Computed values

compound & space group & functional & refractive index at long wavelengths & electronic permittivity & refractive index at 589 nm & birefringence at long wavelengths & birefringence at 589 nm & Abbe number \\
\hline
Cs$_4$Mg$_3$Cl$_{10}$ & I4/mmm & r²SCAN+rVV10 shifted to the HSE06 gap & 1.70 & 2.90 & 1.72 & 0.001 & 0.001 & 50 \\